DFT results

the (001) A15 Mo surface (film 3.1 angstroms in thickness) was studied in r2SCAN meta-GGA, where its density of states within about 0.2 eV of the Fermi level equals 0.920 states/eV per atom.
Within r2SCAN+D3(BJ), neutral H at an interstitial site in ordered Zr₀.₅Ti₀.₅GeO₄ (Cm) (36-atom host supercell) is found to have a net spin moment of the cell of 1 μB and a largest spin moment on one atom of 0.560 μB.
Within HSE06 hybrid DFT, manganese platinum fluoride (MnPtF₆) (R3̄) (remark: not the ground state) is found to have a calculated band gap of 2.71 eV.
A neutral Mo vacancy defect (next to 7 Mo and 7 Nb) in intermetallic Nb₃Mo₄ (R3m) (Mo-rich case, periodic cell with 28 atoms) was studied in MS-B86bl (remark: doubtful: it includes the strain energy of another functional's geometry), where its formation energy equals 4.65 eV.
Within AM05, MnAu5Al (P4/mmm) is found to have a density of states within about 0.4 eV of the Fermi level of 0.371 states/eV per atom and a largest spin moment on one atom of 4.308 μB.
the (001) intermetallic ThPt₂ surface (I4/mmm) (film 14.3 angstroms in thickness) was studied in SOGGA, where its surface energy equals 1.23 J/m².
Within HSE12s, intermetallic Ca₅Cu₂Cd (Fmmm) is found to have a density of states within about 0.4 eV of the Fermi level of 0.569 states/eV per atom.
zirconium rhodium arsenide (ZrRhAs) (F4̄3m) was studied in HSE06 hybrid DFT, where its lattice constant a equals 6.043 Å, its density equals 8.100 g/cm³, its mean distance to the nearest neighbour equals 2.617 Å and its mean distance from As to its 4 nearest neighbours equals 2.617 Å.
Within rMS-RPBEl, the (100) intermetallic Mg₇In₂Ga₂ surface (C2/m) (film 3.4 angstroms in thickness) (remark: doubtful: it includes the strain energy of another functional's geometry) is found to have a surface energy of 0.78 J/m².
A Cu atom occupying an Au lattice site in gold germanide (Au₁₂Ge) (Im3̄) (1 out of 24) was studied in WC (remark: doubtful: it includes the strain energy of another functional's geometry), where its substitution energy equals 0.09 eV.
Within r2SCAN meta-GGA, a neutral native P interstitial in cesium calcium phosphide (CsCaP) (P4/nmm) (48-atom host supercell) is found to have a largest shift of a host atom of 0.757 Å.
Within PET-OMat-S (machine-learned potential), intermetallic Ti₄Pd₄Au₃ (I4/mmm) is found to have a lowest optical phonon at the zone centre (negative if imaginary) of 44.76 cm⁻¹.
Within PET-OMAD-S (machine-learned potential), N substituting for C in rock-salt NbC (Fm-3m) (1 in 27) is found to have a substitution energy of -1.38 eV.
A neutral Al vacancy defect in barium aluminum germanide (BaAlGe) (P6̄m2) (24-atom supercell, elemental reference states) was studied in PET-MAD-S 1.6 (machine-learned potential), where its formation energy equals 0.89 eV.
BCU (Cmcm) was studied in BEEF-vdW, where its density of states within about 0.4 eV of the Fermi level equals 1.283 states/eV per atom.
Within r2SCAN meta-GGA, the (100) CaFHO surface (Pmn2₁) (film 10.6 angstroms in thickness) is found to have a calculated band gap of 4.95 eV.
Within r2SCAN+rVV10, an Ag atom occupying a W lattice site in hexagonal O₃W (P6/mmm) (Ag doping level: 16.7%) (remark: doubtful: the moment doesn't fit the electron count, so bands are partly filled on this k-mesh) is found to have a net spin moment of the cell of 1.222 μB and a largest spin moment on one atom of 0.118 μB.
Within MACE-MPA-0 (machine-learned potential), osmium silicide (OsSi₂) (Cmce) is found to have a volume of 14.4 Å³ per atom.
The (010) surface of CsPdBr3 (C2/m) (10.7 Å film) was studied in HSE12+SOC, where its calculated band gap equals 3.31 eV.
Within HSE06 hybrid DFT, a Li atom occupying a Zn lattice site in intermetallic TiCu₄ZnAl₂ (P4/mmm) (1 out of 4) is found to have a density of states within about 0.4 eV of the Fermi level of 0.285 states/eV per atom.
Within HSE06 hybrid DFT, the (100) AsCa₂H surface (P4/nmm) (film 10.9 angstroms in thickness) is found to have an ionization potential of 3.19 eV.
Within HLE17, Al₃Ba₂H₃RaSi₃ (R3) is found to have a mean electron effective mass of 0.47 electron masses.
A neutral Ac vacancy defect in actinium oxide (Ac₂O₃) (P3̄m1) (30-atom host supercell) was studied in DSH, where its calculated widest gap near the Fermi level equals 3.530 eV, its calculated gap between filled and empty levels equals 1.059 eV, its net spin moment of the cell equals 3 μB and its largest spin moment on one atom equals 0.864 μB.
A neutral native O interstitial in lanthanum copper oxide (LaCu₇O₁₂) (Im3̄) (40-atom supercell, elemental reference states) was studied in HSE06 hybrid DFT (remark: doubtful: it includes the strain energy of another functional's geometry), where its formation energy equals 2.69 eV.